According to r2SCAN+rVV10, NaICl2 (No. 166) has an electron mass (in the ab plane) of 1.6 m_e and an electron mass (along c) of 0.27 m_e.
According to r2SCAN+rVV10, TlCuHgBr4 (No. 11) has a nearest neighbours (Cu–Br) of 2.39 Å, a nearest neighbours (Hg–Br) of 2.55 Å and a nearest neighbours (Tl–Br) of 3.34 Å.
According to r2SCAN, Cr2RuC (No. 160) has a bulk modulus of 226 GPa.
At the r2SCAN+rVV10 level, Rb2Cu2CdCl6 (No. 12) shows an energy above hull of 44 meV/atom, a cohesive energy of 3.19 eV/atom and a density of 3.62 g/cm³.
At the r2SCAN level, Hf3Ni2Rh2As4 (No. 6) shows an elastic constant (C11) of 219 GPa, an elastic constant (C12) of 113 GPa, an elastic constant (C13) of 113 GPa, an elastic constant (C22) of 224 GPa, an elastic constant (C23) of 127 GPa and an elastic constant (C33) of 251 GPa.
According to r2SCAN, TaPt9Ga2 (No. 123) has a states at the Fermi level per eV per atom of its element (Ta 5d) of 0.095, a states at the Fermi level per eV per atom of its element (Pt 5d) of 0.47, a states at the Fermi level per eV per atom of its element (Ga 4s) of 0.037 and a states at the Fermi level per eV per atom of its element (Ga 4p) of 0.089.
According to HSE06, Ca2Zn2Sb3 (No. 12) has a computed least direct gap of 0.51 eV, a computed band gap with spin-orbit coupling of 0.37 eV and a computed least direct gap with spin-orbit coupling of 0.42 eV.
At the r2SCAN level, Y2Co2GeSiC (Cm) shows a mean Bader charge (Y) of 1.71 e, a mean Bader charge (Co) of -0.26 e, a mean Bader charge (Ge) of -0.90 e, a mean Bader charge (Si) of -0.63 e and a mean Bader charge (C) of -1.38 e.